Calculated properties

1. NbTi$_3$Si$_2$Ge$_2$ (Pmmm, #47): PBEsol volume 15.2 Å³/atom
2. AuCu$_2$Ag (Pmmm, #47): PET-MAD-S 1.6 (machine-learned potential) lowest optical phonon at the zone centre (negative if imaginary) 80.23 cm⁻¹
3. TaW2MoAs4 (Amm2), on the lattice of TaW2MoP4: HSE06 density of states within about 0.2 eV of the Fermi level 0.262 states/eV per atom
4. AlN (F$\bar{4}$3m, #216), +1.5% uniaxial strain along [111]: HSE06 calculated band gap 4.56 eV [lab value: unstrained AlN (zincblende, F-43m): band gap 5.34 eV]
5. LaYO$_3$ (P6$_3$/mmc, #194): PBEsol (remark: without LO-TO splitting) highest zone-center phonon 582 cm-1
6. BaAl2Se4 (Cccm): MS0 calculated band gap 3.70 eV
7. LaLu$_2$Ga$_2$ (I4/mmm, #139): HSE06 density of states within about 0.2 eV of the Fermi level 0.405 states/eV per atom, shear modulus (Hill average) 36.77 GPa, Young's modulus (Hill average) 91.31 GPa, elastic constant C11 82.79 GPa, elastic constant C12 49.75 GPa, elastic constant C13 33.33 GPa
8. LiAlI$_4$ (I$\bar{4}$, #82): PBEsol lowest optical phonon at the zone centre (negative if imaginary) 28.01 cm⁻¹